DFT results

| Formula | Symmetry | Case | Method | Remark | Formation energy [eV per atom] |
|---|---|---|---|---|---|
| TiNbNi2Zn2 | P-3m1, No. 164 | - | AM05 | doubtful: it includes the strain energy of another functional's geometry | -0.3 |
| CdSn2O2Br2 | C2/m, No. 12 | - | r2SCAN+rVV10 | - | -1.3 |
| SrTl2MoWO8 | R3m, No. 160 | - | DFT-r2SCAN | - | -2.2 |
| LiHg2AlSe4 | I-42m | - | DFT-PBEsol | - | -0.6 |
| NaLiMnS2 | Cm, No. 8 | - | DFT-HSE06 | - | -1.3 |
| PdTiNi2Ge2 | P-6m2 | - | DFT-PBEsol | - | -0.3 |
| W2TiMoTe8 | P3m1, No. 156 | - | DFT-r2SCAN | doubtful: it includes the strain energy of another functional's geometry | -0.3 |
| MoAg | Pmma, No. 51 | - | DFT-PBEsol | - | 0.5 |
| Ti6Ga2Se | Fm-3m, No. 225 | - | DFT-PBEsol | - | -0.3 |
| UPt2P2 | P4/nmm, No. 129 | - | MACE-MPA-0 (machine-learned potential) | - | -0.7 |
| BaLa2O4 | Cmcm | - | DFT-HSE06 | - | -3.3 |
| Pt2CuAl | P4/mmm, No. 123 | - | RPA@r2SCAN | - | -0.7 |
| CaGeTe2 | P4/mmm | - | DFT-r2SCAN | - | -0.9 |
| Ta2Co2Al | P4/mbm, No. 127 | - | DFT-PBEsol | - | -0.3 |
| Co7Pd | Imm2, No. 44 | - | MACE-MPA-0 (machine-learned potential) | - | 0.1 |
| Sc3In3Sb2S4 | P-1, No. 2 | - | DFT-r2SCAN | - | -1.1 |
| Se3S | C2, No. 5 | C2 ordered phase, 0% dissimilar pairs | DFT (LDA) | doubtful: it includes the strain energy of another functional's geometry | 0.1 |
| Hf3MoS5Te3 | P3m1, No. 156 | - | DFT-HSE06 | doubtful: it includes the strain energy of another functional's geometry | -1.1 |
| Sc5PdSn4 | P4/mmm, No. 123 | - | DFT-PBEsol | - | -0.7 |
| YPdSb2 | P4/nmm, No. 129 | - | DFT-r2SCAN | - | -0.9 |
| Mg2Sc2Pd3Pt9 | I4/mmm, No. 139 | - | optB88-vdW | doubtful: it includes the strain energy of another functional's geometry | -0.8 |
| Y2AlSi | Amm2, No. 38 | - | DFT-PBEsol | - | -0.7 |
| BaAg2SnSe4 | I-42m, No. 121 | - | PET-MAD-S 1.6 (machine-learned potential) | - | -0.9 |
| LaPtCuIn2 | P4/nmm | - | PET-OMat-S (machine-learned potential) | - | -0.5 |